Calculated properties

Formula & Symmetry & Case & Theory & Remark & γ$_{surf}$ [J m⁻²] \\
\hline
cubic Co$_2$GeZn & Fm$\bar{3}$m & (110) face, 8.0 Å thick film & MACE-MPA-0 (machine-learned potential) & - & 1.30 \\
trigonal BInPSb & P3m1 & (11$\bar{2}$0) face, 7.8 Å thick film & WC & doubtful: it includes the strain energy of another functional's geometry & 0.55 \\
trigonal CHf$_2$N & P$\bar{3}$m1 & (10$\bar{1}$0) face, 10.9 Å thick film & WC & doubtful: it includes the strain energy of another functional's geometry & 2.77 \\
Zr3CN & R-3 & (0001) surface, 15.8 Å film & PBEsol & - & 2.96 \\
orthorhombic CoNiSi$_2$ & Pmc2$_1$ & (010) face, 17.2 Å thick film & PET-OMat-S (machine-learned potential) & - & 2.89 \\
TaNbC2 & R-3m & (11-20) surface, 7.8 Å film & PBE & doubtful: it includes the strain energy of another functional's geometry & 3.32 \\
rutile O$_2$Sn & P4$_2$/mnm & (100) face, 4.8 Å thick film & rigid-ion Morse (force field) & - & 2.17 \\
GeSb2Se4 & R-3m & (11-20) surface, 5.7 Å film & PBEsol & doubtful: the cell's symmetry or starting geometry may have kept it from a lower structure & 0.26 \\
rhombohedral PbS$_2$Sn & R$\bar{3}$m & (10$\bar{1}$0) face, 8.3 Å thick film & PET-MAD-S 1.6 (machine-learned potential) & - & 0.33 \\
orthorhombic Si$_2$Zr & Cmcm & (001) face, 7.4 Å thick film & PBE & - & 1.51 \\
orthorhombic CSi$_3$Sn$_2$ & Imm2 & (010) face, 11.8 Å thick film & vdW-DF-cx & doubtful: it includes the strain energy of another functional's geometry & 1.21 \\
trigonal MgSe$_2$Zn & P3m1 & (11$\bar{2}$0) face, 6.2 Å thick film & revPBE+D3 & doubtful: it includes the strain energy of another functional's geometry & 0.63 \\